Calculated properties

L10 PdAu (P4/mmm); r²SCAN (remark: doubtful: it includes the strain energy of another functional's geometry); ΔE_mix vs. Fm-3m Pd and Fm-3m Au -96.27 meV atom⁻¹
L12 Pd3Au (Pm-3m); GGA-PBEsol (remark: doubtful: it includes the strain energy of another functional's geometry); ΔE_mix vs. Fm-3m Pd and Fm-3m Au -57.32 meV atom⁻¹